the gas-phase ion-pair formation e⁻ + RuCl2Br → RuCl2⁺ + Br⁻ + e⁻ | B2GP-PLYP-D3(BJ)//ωB97X-D3(BJ) (remark: not checked against measurements) | Eth (thermochemical, 0 K) 8.41 eV
gas-phase dissociative ionization e⁻ + Ru(EtCp)Et(CO)2 → RuEt(CO)2 + EtCp⁺ + 2 e⁻ | ωB97M-V//ωB97X-D3(BJ) (remark: not checked against measurements; a ground state's spin is unsure) | Eth (thermochemical, 0 K) 11.67 eV
gas-phase dissociative ionization e⁻ + Ti(OEt) → Ti + OEt⁺ (rearranged) + 2 e⁻ | B2GP-PLYP-D3(BJ)//ωB97X-D3(BJ) (remark: not checked against measurements; a ground state's spin is unsure) | Eth (thermochemical, 0 K) 10.12 eV
dissociative electron attachment to gas-phase WOBr2 yielding WOBr⁻ + Br | r2SCAN-D4//ωB97X-D3(BJ) (remark: not checked against measurements; a ground state's spin is unsure) | Eth (thermochemical, 0 K) 2.61 eV
the gas-phase dissociative ionization e⁻ + CrO2Cl → CrO2⁺ + Cl + 2 e⁻ | CCSD(T)//ωB97X-D3(BJ) (remark: not checked against measurements; some of this molecule's thresholds have a large triples correction; spin-contaminated) | Eth (thermochemical, 0 K) 13.07 eV
gas-phase ion-pair formation e⁻ + Si(NMe2)3(OMe) → Si(NMe2)3⁺ + OCH3⁻ + e⁻ | B2GP-PLYP-D3(BJ)//ωB97X-D3(BJ) (remark: not checked against measurements) | Eth (thermochemical, 0 K) 8.48 eV
reaction In(SH)3(g) + e⁻ → In(SH)2(g) + SH⁻(g) | CCSD(T)//ωB97X-D3(BJ) (remark: not checked against measurements) | Eth (thermochemical, 0 K) 0.82 eV
the gas-phase dissociative electron attachment e⁻ + IrH(CO)4 → Ir(CO)4⁻ + H | PBE0-D3(BJ)//ωB97X-D3(BJ) (remark: not checked against measurements) | Eth (thermochemical, 0 K) 0.10 eV
B(OH) + F⁺ + 2e⁻ channel in the electron ionization of gas-phase BF(OH) | PBE0-D3(BJ)//ωB97X-D3(BJ) (remark: not checked against measurements) | Eth (thermochemical, 0 K) 22.68 eV
ion-pair production in the gas phase (e + MoF4(OH) → MoF4⁺ + OH⁻ + e) | ωB97M-V//ωB97X-D3(BJ) (remark: not checked against measurements) | Eth (thermochemical, 0 K) 11.13 eV
gas-phase dissociative ionization e⁻ + Al(OiPr)3 → Al(OiPr)2⁺ (rearranged) + OiPr + 2 e⁻ | r2SCAN-D4//ωB97X-D3(BJ) (remark: not checked against measurements) | Eth (thermochemical, 0 K) 11.26 eV
gas-phase ion-pair formation e⁻ + SiH3(nBu) → SiH3⁻ + nBu⁺ (rearranged) + e⁻ | r2SCAN-D4//ωB97X-D3(BJ) (remark: not checked against measurements) | Eth (thermochemical, 0 K) 9.10 eV
gas-phase ion-pair formation e⁻ + IrCp(C2H4) → IrCp⁻ + C2H4⁺ + e⁻ | PBE0-D3(BJ)//ωB97X-D3(BJ) (remark: not checked against measurements) | Eth (thermochemical, 0 K) 12.13 eV
gas-phase dissociative ionization e⁻ + Al(OEt)2 → Al(OEt) + OEt⁺ (rearranged) + 2 e⁻ | PBE0-D3(BJ)//ωB97X-D3(BJ) (remark: not checked against measurements) | Eth (thermochemical, 0 K) 9.01 eV
gas-phase electron-impact dissociative ionization e + ZnHCl → ZnCl⁺ + H + 2e | PBE0-D3(BJ)//ωB97X-D3(BJ) (remark: not checked against measurements) | Eth (thermochemical, 0 K) 12.22 eV
dissociative ionization of gaseous Ir(CO)3(NO) by electron impact to give Ir(CO)3 + NO⁺ + 2 e⁻ | r2SCAN-D4//ωB97X-D3(BJ) (remark: not checked against measurements) | Eth (thermochemical, 0 K) 11.97 eV
gas-phase dissociative electron attachment e⁻ + Mo(O)MeCl → MoMeCl + O⁻ | PBE0-D3(BJ)//ωB97X-D3(BJ) (remark: not checked against measurements) | Eth (thermochemical, 0 K) 5.06 eV
gas-phase dissociative ionization e⁻ + Ga(NEtMe)2 → Ga(NEtMe) + NEtMe⁺ (rearranged) + 2 e⁻ | ωB97M-V//ωB97X-D3(BJ) (remark: not checked against measurements) | Eth (thermochemical, 0 K) 6.13 eV
gas-phase dissociative ionization e⁻ + AlMe2(OH) → AlMe2 + OH⁺ + 2 e⁻ | r2SCAN-D4//ωB97X-D3(BJ) (remark: not checked against measurements) | Eth (thermochemical, 0 K) 18.41 eV
electron-induced heterolytic cleavage ZnFCl → ZnCl⁺ + F⁻ in the gas phase | PBE0-D3(BJ)//ωB97X-D3(BJ) (remark: not checked against measurements) | Eth (thermochemical, 0 K) 10.74 eV
Ru(PH3)⁻ formation through loss of neutral CO in DEA to gaseous Ru(CO)(PH3) | r2SCAN-D4//ωB97X-D3(BJ) (remark: not checked against measurements; a ground state's spin is unsure) | Eth (thermochemical, 0 K) 1.68 eV
the gas-phase dissociative electron attachment e⁻ + ZnEt(SH) → ZnEt⁻ + SH | CCSD(T)//ωB97X-D3(BJ) (remark: not checked against measurements) | Eth (thermochemical, 0 K) 2.90 eV
gas-phase ion-pair formation e⁻ + MgEt(OH) → Mg(OH)⁻ + C2H5⁺ + e⁻ | r2SCAN-D4//ωB97X-D3(BJ) (remark: not checked against measurements) | Eth (thermochemical, 0 K) 9.38 eV
the gas-phase ion-pair formation e⁻ + BF(OH) → BF⁺ + OH⁻ + e⁻ | PBE0-D3(BJ)//ωB97X-D3(BJ) (remark: not checked against measurements) | Eth (thermochemical, 0 K) 13.51 eV
gas-phase dissociative ionization e⁻ + SiH3(SMe) → SiH3 + SMe⁺ + 2 e⁻ | r2SCAN-D4//ωB97X-D3(BJ) (remark: not checked against measurements) | Eth (thermochemical, 0 K) 12.46 eV
gas-phase dissociative electron attachment e⁻ + WCpH2 → WH2 + Cp⁻ | r2SCAN-D4//ωB97X-D3(BJ) (remark: not checked against measurements; a ground state's spin is unsure) | Eth (thermochemical, 0 K) 2.33 eV
the gas-phase dissociative electron attachment e⁻ + RhCl2Br → RhClBr + Cl⁻ | PBE0-D3(BJ)//ωB97X-D3(BJ) (remark: not checked against measurements; a ground state's spin is unsure) | Eth (thermochemical, 0 K) -1.44 eV
Pt(CO)2⁻ formation through loss of neutral C2H4 in DEA to gaseous Pt(C2H4)(CO)2 | B2GP-PLYP-D3(BJ)//ωB97X-D3(BJ) (remark: not checked against measurements) | Eth (thermochemical, 0 K) 0.27 eV
gas-phase dissociative ionization e⁻ + Ru(EtCp)Me → RuMe + EtCp⁺ + 2 e⁻ | ωB97M-V//ωB97X-D3(BJ) (remark: not checked against measurements; a ground state's spin is unsure) | Eth (thermochemical, 0 K) 11.82 eV
gas-phase dissociative ionization e⁻ + Rh(acac)(chd) → Rh(chd) + acac⁺ (rearranged) + 2 e⁻, acac: acetylacetonato, chd: 1,3-cyclohexadiene | PBE0-D3(BJ)//ωB97X-D3(BJ) (remark: not checked against measurements) | Eth (thermochemical, 0 K) 12.83 eV
gas-phase DI process e⁻ + GeCl2(NH3) → 2e⁻ + GeCl2⁺ + NH3 | ωB97M-V//ωB97X-D3(BJ) (remark: not checked against measurements) | Eth (thermochemical, 0 K) 10.97 eV
the gas-phase dissociative electron attachment e⁻ + SnOBr2 → SnBr2 + O⁻ | B2GP-PLYP-D3(BJ)//ωB97X-D3(BJ) (remark: not checked against measurements) | Eth (thermochemical, 0 K) 1.00 eV